Simulation summary

Formula & Space group & Functional & Remark & Enthalpy of formation [eV per atom] \\
\hline
AlGaS₄Sr & #125 & PBEsol & - & -1.3 \\
TiTaNb2 & Fm-3m & PET-OMAD-S (machine-learned potential) & - & 0.0 \\
TiTeHI & R3m & PET-OMat-S+D3(BJ) (machine-learned potential) & - & -0.7 \\
Br₃ClK₂O₂Os & #42 & PBEsol & - & -1.2 \\
CaYAgS3 & C2/m & SevenNet-l3i5 (machine-learned potential) & - & -1.6 \\
Ga₂LiNaTe₄ & #82 & mBEEF & - & -0.7 \\
ZrSn2S3Se3 & P3m1 & LDA & doubtful: it includes the strain energy of another functional's geometry & -0.8 \\
Sn2MoS3Te3 & P3m1 & optB88-vdW & - & -0.2 \\
Mg₂S₃Sr & #164 & LDA & - & -1.9 \\
BeZnSeTe & P3m1 & PBEsol & - & -0.5 \\
BiInNa₂ & #63 & PBEsol & - & -0.2 \\
Cd₅MgSe₄Te₂ & #156 & r²SCAN-L & - & -0.7 \\